First-principles data

compound  space group  theory  result
BiCu3SnS4  No. 8  r2SCAN+rVV10  ρ_calc 5.14 g cm⁻³; E_compound − E_competing phases 175 meV/atom; atomization energy per atom 3.63 eV/atom
Cu2AuGe  No. 59  DFT (r2SCAN)  ρ_calc 11.59 g cm⁻³; E_compound − E_competing phases 87 meV/atom; atomization energy per atom 3.72 eV/atom; total DOS at the Fermi energy 0.26 per eV per atom
YGa3Ge  No. 12  DFT (r2SCAN)  ρ_calc 6.28 g cm⁻³; E_compound − E_competing phases 61 meV/atom; atomization energy per atom 3.71 eV/atom; total DOS at the Fermi energy 0.22 per eV per atom
MnAuNbS4  No. 156  r2SCAN+rVV10  ρ_calc 6.08 g cm⁻³; E_compound − E_competing phases 3 meV/atom; atomization energy per atom 4.65 eV/atom; total DOS at the Fermi energy 0.06 per eV per atom
AuZn2Bi  No. 11  r2SCAN+rVV10  ρ_calc 10.87 g cm⁻³; E_compound − E_competing phases 23 meV/atom; atomization energy per atom 2.56 eV/atom; total DOS at the Fermi energy 0.22 per eV per atom
MnRu  Pm-3m  DFT (r2SCAN)  ρ_calc 9.66 g cm⁻³; E_compound − E_competing phases -21 meV/atom; atomization energy per atom 4.88 eV/atom; total DOS at the Fermi energy 0.49 per eV per atom
Rb2CuPd2S4  No. 69  r2SCAN+rVV10  ρ_calc 4.47 g cm⁻³; E_compound − E_competing phases 33 meV/atom; atomization energy per atom 3.78 eV/atom
LaGa3O6  C2/c  DFT (r2SCAN)  ρ_calc 6.09 g cm⁻³; atomization energy per atom 5.46 eV/atom
Al2TiO4  No. 227  r2SCAN+U  ρ_calc 3.87 g cm⁻³; E_compound − E_competing phases 144 meV/atom
Ti7Ru6Os3Sb4  No. 160  DFT (r2SCAN)  ρ_calc 10.28 g cm⁻³; E_compound − E_competing phases 9 meV/atom; atomization energy per atom 5.94 eV/atom; total DOS at the Fermi energy 0.06 per eV per atom
Ge2TaO6  No. 14  DFT (r2SCAN)  ρ_calc 7.02 g cm⁻³; E_compound − E_competing phases 45 meV/atom; atomization energy per atom 5.86 eV/atom
NbSn2Bi  No. 2  r2SCAN+rVV10  ρ_calc 8.98 g cm⁻³; atomization energy per atom 4.13 eV/atom; total DOS at the Fermi energy 0.456 per eV per atom
Al2SeF4  No. 63  r2SCAN+rVV10  ρ_calc 2.93 g cm⁻³; E_compound − E_competing phases 99 meV/atom; atomization energy per atom 5.08 eV/atom
K14(TeSe2)(PO4)4  No. 1  DFT (r2SCAN)  ρ_calc 2.94 g cm⁻³; E_compound − E_competing phases 32 meV/atom; atomization energy per atom 4.28 eV/atom
GaTi3N4  P3m1  DFT (r2SCAN)  ρ_calc 5.63 g cm⁻³; E_compound − E_competing phases 43 meV/atom; atomization energy per atom 6.08 eV/atom; total DOS at the Fermi energy 0.32 per eV per atom
ScAlSiO5  No. 51  DFT (r2SCAN)  ρ_calc 3.47 g cm⁻³; E_compound − E_competing phases 177 meV/atom; atomization energy per atom 6.53 eV/atom